DFT results

Task: estimate the DFT (PBEsol) result for Pt2RhRu5 [P3m1].
Answer: lattice constant a 2.707 Å, c-axis length 17.40 Å, calculated density 15.02 g/cm3 and nearest-neighbor distance averaged over all atoms 2.623 Å